r²SCAN+U run on manganous fluoride (space group Fm-3m) finished: density = 4.45 g/cm³, energy above competing phases = 27 meV/atom; vs measured: MnF2 (P42/mnm): density 3.98 g/cm³ (single crystal)
r2SCAN run on SrNiO3 (space group P6322), no spin finished: density = 4.70 g/cm³, cohesive energy = 4.88 eV/atom
r2SCAN run on LuPt2Si2 (space group P4/nmm) finished: density = 12.33 g/cm³, energy above competing phases = -16 meV/atom, cohesive energy = 6.09 eV/atom, states at Fermi level = 0.45 per eV per atom
r2SCAN run on Cd2P3Cl (space group C2/c) finished: density = 4.32 g/cm³, energy above competing phases = 1 meV/atom, cohesive energy = 2.76 eV/atom
r²SCAN+U run on Ba2FeO6Re (space group I4/mmm) finished: density = 7.59 g/cm³, energy above competing phases = -58 meV/atom, states at Fermi level = 0.28 per eV per atom
r²SCAN+rVV10 run on IIrS (space group Pnma) finished: density = 8.09 g/cm³, energy above competing phases = 121 meV/atom, cohesive energy = 4.30 eV/atom
r2SCAN run on PdRu2Sb3Ti2V (space group Imm2), nonmagnetic calculation finished: density = 8.01 g/cm³, cohesive energy = 4.83 eV/atom
PBEsol run on PbRh2Y (space group Fm-3m) finished: density = 11.39 g/cm³, states at Fermi level = 1.26 per eV per atom
r²SCAN+U run on brownmillerite-type Ca2FeMnO5 finished: density = 4.07 g/cm³, energy above competing phases = 6 meV/atom
r2SCAN run on AgFO2Ti (space group I4/mcm) finished: density = 5.98 g/cm³, energy above competing phases = 99 meV/atom, cohesive energy = 5.20 eV/atom
r2SCAN run on CaMoN2 (space group R3m) finished: density = 6.01 g/cm³, energy above competing phases = 67 meV/atom, cohesive energy = 5.34 eV/atom
PBE run on B3La2Na3O9 (space group Amm2) finished: density = 3.99 g/cm³, energy above competing phases = 1 meV/atom, cohesive energy = 6.09 eV/atom
r2SCAN run on Sb2SrZn2 (space group P-3m1) finished: density = 5.63 g/cm³, cohesive energy = 2.57 eV/atom, states at Fermi level = 0.01 per eV per atom
PBE run on Ta2Ge (space group I4/mcm) finished: density = 14.13 g/cm³, cohesive energy = 6.95 eV/atom, states at Fermi level = 0.64 per eV per atom
r2SCAN run on ordered AuI0.5Cl1.5 (space group P3_112) finished: density = 5.08 g/cm³, energy above competing phases = 29 meV/atom, cohesive energy = 2.30 eV/atom
r²SCAN+D4 run on F6O6P4 (space group R3) finished: density = 1.69 g/cm³, energy above competing phases = 54 meV/atom
r2SCAN run on BaCaLaO6Ru (space group P2_1) finished: density = 5.55 g/cm³, cohesive energy = 5.73 eV/atom
r2SCAN run on Fe2H12Mg5 (space group Cm) finished: density = 2.61 g/cm³, energy above competing phases = 65 meV/atom, cohesive energy = 2.65 eV/atom
r2SCAN run on double perovskite La2MgO6Ru finished: density = 6.71 g/cm³, energy above competing phases = -26 meV/atom, cohesive energy = 6.17 eV/atom
r²SCAN+rVV10 run on SrMgP2Se6 (space group P21) finished: density = 4.32 g/cm³, energy above competing phases = 71 meV/atom, cohesive energy = 3.57 eV/atom
r²SCAN+rVV10 run on I6NiTc (space group P4_2/m) finished: density = 5.31 g/cm³, energy above competing phases = 41 meV/atom, cohesive energy = 2.75 eV/atom
r2SCAN run on AlSc2Si2 (space group P4/mbm) finished: density = 3.32 g/cm³, energy above competing phases = -25 meV/atom, cohesive energy = 4.94 eV/atom, states at Fermi level = 0.31 per eV per atom
r2SCAN run on AgLi3Nb2O4 (space group R-3m) finished: density = 5.73 g/cm³, energy above competing phases = 49 meV/atom, cohesive energy = 5.27 eV/atom, states at Fermi level = 0.08 per eV per atom
r²SCAN+rVV10 run on InRb2Tl2 (space group I4/mmm) finished: density = 5.86 g/cm³, energy above competing phases = 71 meV/atom, cohesive energy = 1.93 eV/atom, states at Fermi level = 0.20 per eV per atom
r²SCAN+rVV10 run on Gd3Au3Sb4 (space group I-43d) finished: density = 10.59 g/cm³, energy above competing phases = -56 meV/atom, cohesive energy = 4.48 eV/atom
PBE run on Sc2B3C9 (space group Pm) finished: density = 2.97 g/cm³, energy above competing phases = 77 meV/atom, cohesive energy = 7.22 eV/atom, states at Fermi level = 0.16 per eV per atom
r2SCAN run on La2O9U2 (space group P-3m1) finished: density = 8.22 g/cm³, cohesive energy = 6.92 eV/atom
PBE run on cubic mercury difluoride finished: density = 8.81 g/cm³, energy above competing phases = 13 meV/atom, cohesive energy = 2.22 eV/atom; vs measured: cohesive energy 2.25 eV per atom (heats of formation)
r²SCAN+rVV10 run on Cl6Hg2KNa (space group Pmn2_1) finished: density = 4.31 g/cm³, cohesive energy = 2.53 eV/atom
PBE run on GaZr (space group I4_1/amd) finished: density = 6.88 g/cm³, energy above competing phases = -39 meV/atom, cohesive energy = 5.05 eV/atom, states at Fermi level = 0.54 per eV per atom
r²SCAN+U run on Co5Cu4O9 (space group P1) finished: density = 6.50 g/cm³, energy above competing phases = 72 meV/atom
r²SCAN+U run on LaMnO3 (space group C2/c) finished: density = 6.64 g/cm³, states at Fermi level = 0.05 per eV per atom; vs measured: LaMnO3 (Pnma): density 6600 kg/m³ (298 K, from lattice constants)